amorphous InGaZnO4 (a-InGaZnO4), In atom (neighbours O at 2.12, 2.17, 2.19, 2.31 and 2.63 Å; H at 1.78 Å; nearest metal Zn at 3.08 Å; 1.78 Å from the defect) at an O vacancy holding one H (charge +1; as H on metal; the missing O was bonded to 1 In, 1 Ga and 1 Zn; nearest metals In at 1.9 Å, Ga at 2.3 Å, Zn at 2.4 Å, In at 2.8 Å and In at 3.4 Å)
functional: LAK ΔSCF on r²SCAN geometries
remark: not checked against measurements; a learned potential made the glass; without the cell's charged background, about 0.2 eV higher per unit of positive charge
In 3d core-level binding energy shift relative to the In average in the defect-free film: -0.05 eV